DFT results

## MnSnNi6 (space group Fm-3m, #225)
PBEsol+SOC results
remark: doubtful: it includes the strain energy of another functional's geometry
ΔH_mix relative to MnNi3 (Pm-3m) and SnNi3 (Pm-3m): 42.07 meV atom⁻¹